{"compound": "Zr3Ta4", "space_group": "#139", "method": "DFT (r2SCAN)", "states at Fermi level with spin-orbit coupling [per eV per atom]": 1.12, "cohesive energy with spin-orbit coupling [eV/atom]": 6.59}
{"compound": "MnH2Cl4", "space_group": "#12", "method": "r2SCAN+U+rVV10", "quadrupole coupling size (H) [MHz]": 0.125, "highest NQR line (H) [MHz]": 0.095}
{"compound": "K3Cu2HP4O14", "space_group": "#2", "method": "r2SCAN+U", "energy above hull [meV/atom]": 0.0, "density [g/cm³]": 3.05}
{"compound": "Ca2Cu4AgGe3", "space_group": "#115", "method": "DFT (r2SCAN)", "colour CIELAB (L*)": 80, "colour CIELAB (a*)": 4, "colour CIELAB (b*)": 10, "colour CIELAB (C*)": 11}
{"compound": "Sc4Au3Ge", "space_group": "R-3m", "method": "DFT (r2SCAN)", "nearest neighbours (Sc–Au) [Å]": 2.80, "nearest neighbours (Sc–Ge) [Å]": 2.91}
{"compound": "ordered PdGe0.5Si0.5", "space_group": "#11", "method": "DFT (r2SCAN)", "interband ε2 (0.5 eV)": 46, "interband ε2 (0.75 eV)": 26, "interband ε2 (1 eV)": 22, "interband ε2 (1.25 eV)": 19, "interband ε2 (1.5 eV)": 18, "interband ε2 (2 eV)": 19}
{"compound": "ZnAs", "space_group": "#61", "method": "r2SCAN shifted to the HSE06 gap", "calculated onset above band gap [eV]": 0.50, "onset of direct absorption at 10 per μm [eV]": 1.87, "direct absorption at 589 nm [per μm]": 14, "efficiency of an ideal solar cell 0.5 μm thick by direct absorption [%]": 18.2}
{"compound": "Zr9VO20", "space_group": "P1", "method": "r2SCAN+U", "distance to the next valence band of its spin [eV]": 0.82, "distance to the valence top of the other spin [eV]": 0.86}